{"compound": "Cd₄BeSe₅", "space_group": "No. 82", "method": "LDA", "bulk modulus [GPa]": 62}
{"compound": "FeTa₃S₆", "space_group": "No. 182", "method": "r2SCAN", "bulk modulus [GPa]": 88}
{"compound": "Tl₃SbO₇", "space_group": "No. 63", "method": "r2SCAN", "bulk modulus [GPa]": 147}
{"compound": "alpha-GaPO4", "space_group": "P3121", "method": "r²SCAN+rVV10", "bulk modulus [GPa]": 45}
{"compound": "Cd(C₄H₃O₂N₂)Cl·H₂O", "space_group": "No. 14", "method": "r²SCAN+rVV10", "bulk modulus [GPa]": 23}
{"compound": "Ca₃Bi₂O", "space_group": "No. 63", "method": "r²SCAN+rVV10", "bulk modulus [GPa]": 46}
{"compound": "Rh5In7", "space_group": "I4mm", "method": "r2SCAN", "bulk modulus [GPa]": 121}
{"compound": "MgCuIn", "space_group": "F-43m", "method": "r²SCAN+rVV10", "bulk modulus [GPa]": 67}
{"compound": "Zr₃S₄", "space_group": "No. 12", "method": "r2SCAN", "bulk modulus [GPa]": 95}
{"compound": "TaMo₄", "space_group": "No. 139", "method": "r2SCAN", "bulk modulus [GPa]": 261}
{"compound": "Ca₄MnO₆", "space_group": "No. 167", "method": "r2SCAN", "bulk modulus [GPa]": 125}
{"compound": "LaAuSb₂", "space_group": "No. 129", "method": "r2SCAN", "bulk modulus [GPa]": 70}